- reaction CO2* → CO* + O* on Ru/Si-terminated CsCl-type RuSi(110) precovered with 6.2 CO per nm², A = 0.97 nm²: rev-vdW-DF2 (remark: this method missed its lab check on clean surfaces' barriers) barrier height from the adsorbed reactant to the transition state 0.26 eV, reverse activation barrier from the separately adsorbed products 1.05 eV, coverage-induced shift of the transition-state energy from its clean-surface value, both relative to the gas phase -0.07 eV
- monoclinic ZrO2 (P21/c), Rh on Zr's site, charge +1, spin 1, about C1 symmetry, nucleus: O with 1 Rh at 2.03 Å and 3 Zr at 2.19 to 2.32 Å, 2.03 Å from the atom with the most spin: r2SCAN on HSE06 geometries ¹⁷O quadrupolar coupling constant C$_{Q}$ -3.96 MHz, integrated spin magnetization in the atom's Voronoi volume 0.055 electrons
- amorphous In-Zn oxide (In:Zn = 1:5), O atom (neighbours Zn at 1.96 Å (which has 4 O), Zn at 2.08 Å (4 O), Zn at 2.08 Å (4 O), In at 2.09 Å (5 O)), defect-free, quenched sample 6, rearranged to a lower form, 1 eV broadening, energy scale calibrated to ZnO's measured peak: r2SCAN with half a core hole (remark: not checked against measurements; a learned potential made the glass) peak absorption cross section at the oxygen K edge (1st peak out of 2) 0.76 Mb, σ$_{peak}$ (O K-edge, 2nd of 2 peaks) 1.22 Mb
- amorphous oxide with a metal composition of In:Ga:Zn = 3:2:1, In atom (bonded to 5 O; to 6 O without the defect; 2.39 Å from the defect) at an O vacancy with one H 2.3 Å away (charge -1; as H on metal; the missing O was bonded to 2 In and 2 Ga; the metals nearest to the vacant site are In at 1.8 Å, Ga at 2.2 Å, In at 2.4 Å, Ga at 2.4 Å and In at 2.8 Å): r2SCAN (remark: not checked against measurements; a learned potential made the glass; metals trap two of the electrons, and in HSE06 such forms are almost never as stable as charge +1; without the cell's charged background, about 0.2 eV higher per unit of positive charge; with the core hole its sign may differ) ΔE$_{B}$(In 1s, initial state) with respect to the pristine-film In average 0.69 eV, initial-state indium 1s core-electron binding energy minus that of the same atom without the defect 0.54 eV
- AlSb (F-43m) with Sn on 6.25% of the Al sites (1.1×10²¹ cm⁻³), periodic array of neutral dopants, at the undoped r2SCAN+rVV10 lattice, no spin-orbit coupling: TASK on r2SCAN geometries (remark: not checked against measurements) theoretical E$_{C}$ − E$_{V}$ of the undoped host 2.083 eV
- Al(CH$_{3}$)$_{3}$I adsorbed on Al/Cu-terminated η2-CuAl (001) (b < c < a axis convention): rev-vdW-DF2 smallest bond length between C of the adsorbate and Al of the surface 2.08 Å, smallest bond length between I of the adsorbate and Al of the surface 2.87 Å, longest intra-adsorbate Al-C bond length 2.23 Å, r(Al–I) within the adsorbate 2.71 Å
- F-adsorbed Ru(10-10) (θ = 8.7 F/nm², initially adsorbate-free surface), cell area 0.92 nm²: r2SCAN+rVV10 (remark: from a provisional projection; its electronic state is in doubt; r2SCAN+rVV10's magnetism here may be an artefact) average back-bond ICOHP to Ru before surface modification (bonds that stay intact, surface Ru that receives 2 added F) -1.64 eV, avg. ICOHP (Ru–Ru back bonds, intact), after modification, surface Ru bound to 2 added F -1.45 eV
- amorphous In-Ga-Zn oxide (In:Ga:Zn = 1:4:1), Ga atom (bonded to 5 O at 1.81 to 2.07 Å), defect-free, quenched sample 7: r2SCAN with semicore states (remark: such values missed their lab check; a learned potential made the glass) NQCC C_Q for Ga-71 -25.2 MHz
- HfZrO$_{4}$ (Pc, monoclinic), fluorine-for-oxygen substitution next to a titanium-for-hafnium substitution, polar orthorhombic phase, Hf and Zr in alternate (001) planes, charge +2, spin 1/2, on the O site with 1 Hf and 2 Zr at a mean 2.11 Å, about C1 symmetry, nucleus: Ti with 6 O at 1.88 to 2.11 Å and 1 F at 2.44 Å, part of the defect, 2.1 Å from the atom with the most spin: PBEsol on HSE06 geometries (remark: transition-metal guests' couplings missed their lab check; much of the isotropic part may be the PAW potential's error; the orbital term is left out, and may be large) isotropic HFCC of titanium-47 3.56 MHz
- amorphous indium-zinc oxide (5:1 In:Zn), O atom (neighbours In at 2.10 Å (which has 5 O), In at 2.12 Å (5 O), In at 2.30 Å (6 O), In at 2.31 Å (5 O); 2.43 Å from the defect) at an O vacancy (charge 0; the missing O was bonded to 4 In; nearest metals In at 1.9 Å, In at 2.3 Å, In at 2.5 Å, In at 2.7 Å and Zn at 3.1 Å): LAK on r2SCAN geometries (remark: such values missed their lab check; a learned potential made the glass; it may ionize in a larger cell) C_Q (e²qQ/h) of ¹⁷O 2.25 MHz, quadrupole asymmetry parameter η 0.04
- amorphous oxide with a metal composition of In:Ga:Zn = 1:1:4, Zn atom (bonded to 5 O; to 4 O without the defect; 2.73 Å from the defect) at interstitial H (charge -1; as a hydroxyl; nearest metals Zn at 2.5 Å, Zn at 2.5 Å, In at 2.7 Å, Zn at 2.7 Å and Zn at 2.8 Å): r2SCAN (remark: such values missed their lab check; a learned potential made the glass; metals trap two of the electrons, and in HSE06 such forms are almost never as stable as charge +1; includes a lasting rearrangement of the glass) ⁶⁷Zn quadrupolar coupling constant C_Q 17.8 MHz, quadrupole asymmetry parameter η 0.80
- bare bixbyite Y$_{2}$O$_{3}$(111) surface, reaction Y* + 3 HCl(g) + DME(g) → Y vacancy holding 3 H + YCl3(DME)(g) (DME = 1,2-dimethoxyethane) at a top Y atom (originally bonded to 5 O), cell area 1.94 nm²: r2SCAN+rVV10 (remark: not checked against measurements) overall reaction energy, normalized per atom removed -2.32 eV
- amorphous indium-zinc oxide (1:2 In:Zn), O atom (bonded to 1 In and 3 Zn; 2.51 Å from the defect) at an O vacancy holding two H (charge +2; as one H on metal and a hydroxyl; the missing O was bonded to 1 In and 3 Zn; nearest metals Zn at 1.7 Å, In at 1.9 Å, Zn at 2.2 Å, Zn at 2.7 Å and In at 3.3 Å): r2SCAN (remark: not checked against measurements; a learned potential made the glass; without the cell's charged background, about 0.2 eV higher per unit of positive charge; with the core hole its sign may differ) ΔE$_{B}$(O 1s, initial state) with respect to the pristine-film O average 0.46 eV, initial-state oxygen 1s core-electron binding energy minus that of the same atom without the defect 0.50 eV
- surface-hydroxylated m-HfO$_{2}$(001) (7.6 OH_br/nm²), surface O atom (bonded to 2 Hf, and to Hf of the adsorbate; 0.3 Å below the adsorbate-free surface's top heavy atom) beside intact adsorbed HfCl4, adsorbate coverage of 0.95 per nm²: PBEsol ΔSCF on r2SCAN+rVV10 geometries (remark: its lab check passed, but had no case like this; partly dissociated, with a bond stretched by over 18%) O 1s binding energy (referenced to the vacuum level of the adsorbate-free surface, calibrated to one measured line) 535.38 eV, oxygen 1s core-electron binding energy shift (ΔCEBE) from the same level in the substrate -0.02 eV
- reaction in water of the HF$_{2}$⁻ anion with the silicon nitride model compound Si(NHSiH$_{3}$)(OH)$_{2}$-NHSiH$_{3}$ to break the Si–N bond, associative pathway, 3 additional explicit waters, etchant concentration 1 mol/L: ωB97M-V/C-PCM//B3LYP-D4 (remark: this method missed its lab check) G(TS3, Si-N breaking) − ΣG(isolated reactants) at 25 °C 13.8 kJ/mol
- fluorinated (10-10)-oriented wurtzite ZnO, fluorine areal density 11.9×10¹⁴ cm⁻², ligand transfer F* + SiHCl3 → Cl* + SiHFCl2, which hands Cl to a top Zn atom (originally bonded to 4 F and 1 O), cell area 1.34 nm²: r2SCAN+rVV10 (remark: not checked against measurements; includes a rearrangement after desorption; the by-product is still bonded; the ligand ends on another atom; the surface is metastable, as it has a lower form) energy of the desorbed gaseous product relative to its adsorbed state -0.73 eV